Simulation summary

rocksalt-structured MgO/ZnO superlattice with (110) interfaces, 1 and 1 cation planes in turn, stress-free, space group P4/mmm, pseudocubic axes a ≤ b | DFT (LDA) (remark: the same calculation in PBEsol on the r2SCAN+rVV10 structure missed its lab check) | optical dielectric constant ε_opt (E ∥ a) 4.14 | ε∞ (E ∥ b) 4.14 | ε^∞_cc 4.15
perovskite BaTiO3 with 1 C for Ti in 8 formula units, stress-free, space group R3m, pseudocubic axes a ≤ b ≤ c | DFT-PBEsol (remark: the same calculation in PBEsol on the r2SCAN+rVV10 structure missed its lab check; functionals give different forms of the perovskite cell) | optical dielectric constant ε_opt (E ∥ a) 5.40 | ε∞ (E ∥ b) 5.40 | ε^∞_cc 5.40
(Y, P) co-doped anatase TiO2 (1 Y_Ti + 1 P_Ti in 16 f.u.), lowest arrangement found, stress-free, space group Pm, the ideal anatase cell's axes a ≤ b | DFT (LDA) (remark: the same calculation in PBEsol on the r2SCAN+rVV10 structure missed its lab check) | optical dielectric constant ε_opt (E ∥ a) 6.57 | ε∞ (E ∥ b) 6.01 | ε^∞_cc 5.59
perovskite BaZrO3 with 2 substitutional Ga_Zr and 1 V_O in 8 formula units, lowest arrangement found, stress-free, space group Amm2, pseudocubic axes a ≤ b ≤ c | DFT-PBEsol (remark: the same calculation in PBEsol on the r2SCAN+rVV10 structure missed its lab check) | optical dielectric constant ε_opt (E ∥ a) 4.87 | ε∞ (E ∥ b) 4.87 | ε^∞_cc 4.74
Ca-substituted Ruddlesden-Popper Sr4Ti3O10 (2 Ca on Sr sites per 2 f.u.), lowest arrangement found, stress-free, space group Pc, the ideal Ruddlesden-Popper cell's axes a ≤ b | DFT-PBEsol (remark: the same calculation in PBEsol on the r2SCAN+rVV10 structure missed its lab check; the Ruddlesden-Popper cell can't hold tilts that may lower it) | optical dielectric constant ε_opt (E ∥ a) 5.66 | ε∞ (E ∥ b) 5.66 | ε^∞_cc 5.49
anatase TiO2/ZrO2 (100) superlattice, 2 and 2 cation planes in turn, stress-free, space group Pc, the ideal anatase cell's axes | DFT (LDA) (remark: the same calculation in PBEsol on the r2SCAN+rVV10 structure missed its lab check; its symmetry isn't settled) | optical dielectric constant ε_opt (E ∥ a) 5.64 | ε∞ (E ∥ b) 5.46 | ε^∞_cc 5.21
perovskite SrHfO3 with 2 Bi for Sr and 1 Sr vacancy in 8 formula units, lowest arrangement found, stress-free, space group Pm, pseudocubic axes a ≤ b ≤ c | PBEsol on r²SCAN+rVV10 geometries (remark: this method missed its lab check) | optical dielectric constant ε_opt (E ∥ a) 4.90 | ε∞ (E ∥ b) 4.63 | ε^∞_cc 4.78
perovskite BaTiO3 with 2 Nd substituting for Ba and 1 Ba vacancy per 8 formula units, lowest arrangement found, stress-free, space group P4mm, pseudocubic axes a ≤ b ≤ c | DFT-PBEsol (remark: the same calculation in PBEsol on the r2SCAN+rVV10 structure missed its lab check) | optical dielectric constant ε_opt (E ∥ a) 6.39 | ε∞ (E ∥ b) 6.39 | ε^∞_cc 5.78
TiO2 in the rutile structure with Ti partially replaced by Sb and Li (3 and 1, respectively, in 16 formula units), lowest arrangement found, stress-free, space group C2, the ideal rutile cell's axes a ≤ b | PBEsol on r²SCAN+rVV10 geometries (remark: this method missed its lab check; the rutile cell can't hold a distortion that may lower it) | optical dielectric constant ε_opt (E ∥ a) 6.11 | ε∞ (E ∥ b) 6.17 | ε^∞_cc 7.22
perovskite BaTiO3 where K substitutes for 4 Ba and Nb substitutes for 4 Ti, per 8 formula units, one quasi-random cell, stress-free, space group Cc, pseudocubic axes a ≤ b ≤ c | DFT (LDA) (remark: the same calculation in PBEsol on the r2SCAN+rVV10 structure missed its lab check) | optical dielectric constant ε_opt (E ∥ a) 6.06 | ε∞ (E ∥ b) 5.92 | ε^∞_cc 5.92
BaTiO3-based perovskite alloy with 2 Ca on the Ba sublattice and 2 Zr on the Ti sublattice per 8 formula units, one quasi-random cell, stress-free, space group Cm, pseudocubic axes a ≤ b ≤ c | DFT (LDA) (remark: the same calculation in PBEsol on the r2SCAN+rVV10 structure missed its lab check) | optical dielectric constant ε_opt (E ∥ a) 5.73 | ε∞ (E ∥ b) 5.73 | ε^∞_cc 5.27
perovskite SrZrO3 with 1 V_Zr + 2 V_O per 8 f.u., lowest arrangement found, stress-free, space group P1, pseudocubic axes a ≤ b ≤ c | DFT-PBEsol (remark: the same calculation in PBEsol on the r2SCAN+rVV10 structure missed its lab check; the perovskite cell is partly reconstructed) | optical dielectric constant ε_opt (E ∥ a) 4.17 | ε∞ (E ∥ b) 4.19 | ε^∞_cc 4.15
NaCl-type ZnO with 1 Be substituted for Zn per 16 formula units, stress-free, space group R3m, pseudocubic axes a ≤ b ≤ c | PBEsol on r²SCAN+rVV10 geometries (remark: this method missed its lab check) | optical dielectric constant ε_opt (E ∥ a) 5.22 | ε∞ (E ∥ b) 5.22 | ε^∞_cc 5.22
anatase TiO2/HfO2 (001) superlattice, 5 and 1 cation planes in turn, stress-free, space group C2, the ideal anatase cell's axes a ≤ b | DFT-PBEsol (remark: the same calculation in PBEsol on the r2SCAN+rVV10 structure missed its lab check; its symmetry isn't settled) | optical dielectric constant ε_opt (E ∥ a) 6.36 | ε∞ (E ∥ b) 6.36 | ε^∞_cc 5.74
SrTiO3–SrZrO3 perovskite superlattice with (110) orientation, 3 and 1 cation planes in turn, stress-free, space group P21, pseudocubic axes a ≤ b | PBEsol on r²SCAN+rVV10 geometries (remark: this method missed its lab check) | optical dielectric constant ε_opt (E ∥ a) 5.68 | ε∞ (E ∥ b) 5.73 | ε^∞_cc 5.31
anatase TiO2/ZrO2 (100) superlattice, 3 and 1 cation planes in turn, stress-free, space group P21/m, the ideal anatase cell's axes | DFT (LDA) (remark: the same calculation in PBEsol on the r2SCAN+rVV10 structure missed its lab check) | optical dielectric constant ε_opt (E ∥ a) 6.29 | ε∞ (E ∥ b) 6.17 | ε^∞_cc 5.72